Calculated properties

According to HSE06 on r²SCAN geometries, an O atom (neighbours Ga at 1.86 Å (which has 3 O), Ga at 1.91 Å (5 O), Ga at 1.96 Å (5 O); 2.92 Å from the defect) at interstitial H (charge -1; as H on metal; nearest metals Ga at 1.5 Å, Ga at 2.5 Å, Ga at 2.8 Å, Ga at 2.9 Å and Ga at 2.9 Å) in amorphous GaZnO_x (Ga/Zn = 5/1) (remark: such values missed their lab check; a learned potential made the glass; usually not the lowest form at this charge; includes a lasting rearrangement of the glass; the sign means little, as η is near 1) has a C_Q(¹⁷O) of -4.25 MHz and an EFG asymmetry parameter η of 0.99. According to r²SCAN, the point defect Cl<sub>i</sub> in RhSi in Pnma, No. 62 (ground-state site, kick-out geometry with Cl on the Si site, Cl neighbors: 4 Rh and 3 Si, matrix Si shifted off-lattice) has a shortest chlorine-rhodium distance of 2.21 angstrom, a shortest chlorine-silicon distance of 2.26 angstrom and a d(Cl–V_Si) with the vacancy at the nearest ideal Si site of 0.55 angstrom. At the r²SCAN+rVV10 level, the 6-cation-layer rutile (P42/mnm) GeO<sub>2</sub>(110) slab in vacuum (2×1 lateral cell (36 Å²), no adsorbates, 1 substitutional Hf at Ge sites, dopants in cation layer 1 from the surface) (remark: not checked against measurements) shows a solution energy (taking up monoclinic HfO2 and giving off rutile GeO2) of 1.308 eV per Hf and a doping-induced shift of the dopant-side vacuum level relative to the far-side vacuum level of -0.24 eV. According to rev-vdW-DF2, single-layer BN stacked on polar single-layer Al<sub>2</sub>Se<sub>3</sub> with the α-In<sub>2</sub>Se<sub>3</sub> structure (√7×√7 on √3×√3 cells, rotated by 11°, the polar layer strained to fit, the polar layer's dipole away from BN, which lies on its sixfold side) (remark: not checked against measurements; sensitive to the choice of valence shells) has a layer-layer binding energy of 15.35 meV/Å² and an interlayer distance between facing atomic planes of 3.460 angstrom. At the harmonic transition-state theory on RPBE//rev-vdW-DF2 level, Ti(CH<sub>3</sub>)<sub>2</sub>* → Ti(CH<sub>3</sub>)* + CH<sub>3</sub>* on Si/Ti-terminated Ti<sub>5</sub>Si<sub>3</sub>(0001) (remark: the program warned about an electronic state) shows a decadic logarithm of the forward rate coefficient in s⁻¹ at 200 °C of 5.2, a decadic logarithm of the forward rate coefficient in s⁻¹ at 300 °C of 6.5, a decadic logarithm of the forward rate coefficient in s⁻¹ at 400 °C of 7.4 and a log10 of the reverse rate coefficient in s⁻¹ per surface site at 300 °C, for unit coverages of the reacting species of 3.6. According to r²SCAN+rVV10 + transition-state theory with a kT/h prefactor, a germanium dangling bond with two Si back-bonds and one Ge back-bond near the SiO<sub>2</sub>/Si<sub>0.5</sub>Ge<sub>0.5</sub>(001) interface, Si<sub>0.5</sub>Ge<sub>0.5</sub> relaxed (0.9 Å into the Si0.5Ge0.5 from interface 1, total charge 0, reaction: Ge-H + H′2 → Ge-H′ + HH′) (remark: one path at one site in one model; HSE06 and r2SCAN have different tops; the same calculation in HSE06 missed its lab check) has a log10(k<sub>f</sub>/s⁻¹) with zero-point energy correction at 125 °C of -29.1, a log10(k<sub>f</sub>/s⁻¹) with zero-point energy correction at 400 °C of -11.7, a base-10 logarithm of the reverse rate constant (s⁻¹) including zero-point energy at 125 °C of -29.1 and a base-10 logarithm of the reverse rate constant (s⁻¹) including zero-point energy at 400 °C of -11.7. At the ωB97X-D3(BJ) level, gaseous MnCp(CO)2(NCMe)⁺ (doublet, cation of: (acetonitrile)dicarbonyl(cyclopentadienyl)manganese) shows a Hirshfeld charge of the manganese atom of 0.15 e, a Hirshfeld charge on the Cp ligand of 0.30 e, a net Hirshfeld charge of each carbonyl (CO) ligand of 0.12 e, a Hirshfeld partial charge on the CH₃CN ligand of 0.32 e, a Hirshfeld spin population on the Mn atom of 0.95 and a Hirshfeld α − β electron population of the cyclopentadienyl ligand of 0.01. At the GGA-PBEsol level, defective SrZrO<sub>3</sub> in the perovskite structure with 1 O vacancy and 2 Zr-site Er per 8 f.u. (lowest-energy configuration found, zero stress, space group Pm, pseudocubic axes a ≤ b ≤ c, single-domain response at 0 K and constant strain) (remark: not checked against measurements; the cell is polar, so this may be a frozen ferroelectric's response) shows an ε<sub>r</sub> along a between E = −1 and +1 MV/cm of 40.2, a ΔP<sub>a</sub> at E = 1 MV/cm of 3.47 μC/cm² and a capacitive energy density at an a-axis electric field of 1 MV/cm of 1.74 J/cm³. At the binary-encounter-Bethe (BEB) theory on Hartree-Fock orbitals with an ωB97M-V threshold level, gaseous MnCp(C2Me2)(CO) (name: (2-butyne)(carbonyl)(cyclopentadienyl)manganese) (remark: not checked against measurements; a ground state's spin is unsure) shows a σ<sub>ion</sub> (total, electron impact, 8 eV) of 0.374 Å², a σ<sub>ion</sub> (total, electron impact, 10 eV) of 1.08 Å², a σ<sub>ion</sub> (total, electron impact, 12 eV) of 2.35 Å², a σ<sub>ion</sub> (total, electron impact, 15 eV) of 4.30 Å², a σ<sub>ion</sub> (total, electron impact, 20 eV) of 9.10 Å² and a σ<sub>ion</sub> (total, electron impact, 30 eV) of 16.9 Å². According to r²SCAN ΔSCF on HSE06 geometries, a Si atom (bonded to 1 O at 1.81 Å and 2 Si at 2.33 Å; 0.0 Å from the defect's centre; 0.6 Å into the Si from the interface) at a Si dangling bond (backed by two Si and one O) (charge -1; 0.6 Å into the Si from the interface) in a stack of Al<sub>2</sub>O<sub>3</sub> film on the Si(001) substrate (remark: atoms' shifts narrowly missed their lab check; one small model of the interface; the frozen core made Si's shifts 12% too large in test molecules) has a Si 2p binding energy shift with respect to the average in the interior of defect-free silicon of -0.10 eV. According to B3LYP-D4/C-PCM, the second intermediate in the aqueous cleavage of the Ge-Ge bond of Ge(OH)3-GeH3 (a cluster model of germanium) by F⁻ with NH4⁺ (3 further explicit waters, etchant at 1 mol/L, its parts already together, associative path; at this point: with the bond broken and a new group on the center) has a germanium–germanium separation along the bond to the leaving group of 4.277 angstrom, an interatomic distance between Ge and F in the new bond of 1.759 angstrom and a ∠(new bond, bond to LG) of 141 degrees. At the r²SCAN-D4/SMD//B3LYP-D4 level, the cleavage of the Al–Sb bond by HCl in water for the Al(OH)<sub>2</sub>(H<sub>2</sub>O)-SbH<sub>2</sub> cluster model of AlSb (3 extra explicit H2O, [preassociated etchant] = 1 M, via initial coordination of the entering group to the metal) (remark: this method missed its lab check; the metal has fewer neighbors than in many solids, so may react far more easily than its film; the metal may hold too few waters; ωB97M-V's barriers on metals are below measured ones) shows a Gibbs free energy of activation ΔG‡ at 25 °C for the greatest climb from the reactants or any previously reached minimum of 36.9 kJ/mol and a log10 of the reaction rate per bond in 1/s from the Eyring equation at 25 °C with the preassociated etchant complex at 1 M of 6.3. At the ωB97M-V//ωB97X-D3(BJ) level, the gas-phase dissociation Nb(O)Et3⁻ → Nb(O)Et2⁻ (rearranged) + C2H5 (remark: not checked against measurements; a ground state's spin is unsure) shows an energy of dissociation at 0 K of 2.69 eV. At the r²SCAN level, an O atom (bonded to 3 Ga; 2.75 Å from the defect) at an O vacancy holding two H (charge +2; as one H on metal and a hydroxyl; the missing O was bonded to 3 Ga; nearest metals Ga at 1.8 Å, Ga at 1.9 Å, Ga at 2.3 Å, Ga at 3.0 Å and Ga at 3.7 Å) in Ga<sub>2</sub>O<sub>3</sub> in the amorphous state (remark: not checked against measurements; a learned potential made the glass; without the cell's charged background, about 0.2 eV higher per unit of positive charge; with the core hole its sign may differ) shows an initial-state O 1s core-level binding energy shift relative to the O average in the defect-free film of 0.28 eV and an initial-state contribution to the O 1s binding energy shift, referenced to the same atom with no defect present of 0.21 eV. According to r²SCAN, the point defect Pd<sub>Nb</sub> in Nb<sub>2</sub>N in P-31m, No. 162 has a net Bader charge of palladium of -0.56 e, a Pd magnetic moment of 0 μ_B, a relaxation volume of 0.4 Å^3, a shortest palladium-nitrogen distance of 2.29 angstrom and a shortest palladium-niobium distance of 2.77 angstrom. According to PW6B95-D3(BJ)//ωB97X-D3(BJ), the insertion reaction NiCl<sub>2</sub> + SiCl<sub>2</sub> → Ni(SiCl<sub>3</sub>)Cl in the gas phase (remark: the same calculation in ωB97M-V missed its lab check on transition metals' reaction enthalpies; an atom bridges the metal and another atom in the product) has a ΔH of reaction at 298 K of -134.0 kJ/mol.